Ni₃TeO₆ (R3) by LDA+U, by the generalised Bloch theorem => gain of a spin spiral over the lowest collinear order, by the generalised Bloch theorem 0.0 meV per magnetic atom
Ti2MnCu (Fm-3m) by DFT-r2SCAN => shear modulus 56 GPa, Young's modulus 151 GPa
Y₂Fe₃Si₄ (Cmcm) by DFT-r2SCAN => energy of formation -0.5 eV per atom
BeSiO3 (R-3c) by DFT-HSE06 => computed least direct gap 8.12 eV
wurtzite ZnSe, light: 520, lifetime: 1, gap: HSE06, bands: semilocal by HSE06, with r²SCAN's spin-orbit correction => computed band gap in the cell 2.26 eV [measured: band gap = 2.8 eV (wurtzite)]
ScCo2Ge (Fm-3m), (110) surface by DFT-r2SCAN => surface energy 1.7 J/m²
MnFeO₃ (Cc) by r²SCAN+U => volume 10 Å³ per atom
InGaSe (P3m1) by r²SCAN+rVV10 => net moment 0.0 μB per atom
CuGe₂As₃ (Cc) by HSE06 with spin-orbit coupling => narrowing of HSE06's band gap by spin-orbit coupling 0.07 eV
BaSr₅As₃ (P1̄) by DFT-r2SCAN (remark: the magnetic order is undecided) => largest atomic moment 0.08 μB, magnetisation 0.02 T, size of the spin polarisation at Fermi level 19 %
tetragonal spinel NiCr₂O₄ by r²SCAN+U => density 5.21 g/cm³, energy above competing phases 23 meV/atom [measured: NiCr2O4 (spinel, Fd-3m): density = 5.27 g/cm³]
ZrRuP₂ (Cmcm) by r²SCAN+rVV10 => density 6.74 g/cm³, energy above competing phases 265 meV/atom, cohesive energy 5.80 eV/atom, states at Fermi level 0.32 per eV per atom